Computed values

Q: What does r2SCAN with HSE06 band edges give for a-HfO2 covered by MnW (remark: a learned potential made the glass; doubtful)?
A: The Schottky barrier Φ_p is 3.911 eV.

Task: estimate the r2SCAN with dielectric-dependent hybrid r2SCAN band edges result for a film of a-MgO on Si(001) (remark: a learned potential made the glass; this method failed its lab check).
Answer: hole injection barrier 3.23 eV and internal photoemission barrier 2.59 eV

Task: estimate the r2SCAN with HSE06 band edges result for a-HfSiO4 covered by largely disordered PdSc (remark: a learned potential made the glass; doubtful).
Answer: Schottky barrier Φ_p 4.939 eV

Q: What does r2SCAN+rVV10 with HSE06 band edges give for a ZrSiTe contact to BiOBr monolayer (remark: this method failed a lab check: a barrier's change between two contacts, against spectra)?
A: The Schottky barrier Φ_p is 3.06 eV.

Q: What does r2SCAN with HSE06 band edges give for a film of a-Si3N4 on GaN(000-1) (remark: this method missed its lab check)?
A: The hole injection barrier is -0.14 eV and the internal photoemission barrier is 3.91 eV.
In experiments on the interface of GaN with Si3N4, the valence band offset is 0.4 eV (Si3N4's edge is the higher, (0001) face, type II alignment, GaN (0001) surface, photoemission).

Q: What does r2SCAN with HSE06 band edges give for a-HfO2 covered by crystalline Zr (remark: a learned potential made the glass; doubtful)?
A: The Schottky barrier Φ_p is 4.258 eV.

Task: estimate the r2SCAN with hybrid band edges result for a film of a-AlDyO3 on GaN (remark: a learned potential made the glass; 4f levels left out).
Answer: hole injection barrier 1.422 eV

Task: estimate the r2SCAN with HSE06 band edges result for a-Al2O3 covered by crystalline PdTc, with 2 O/nm² at the interface (remark: a learned potential made the glass; doubtful).
Answer: Schottky barrier Φ_p 3.36 eV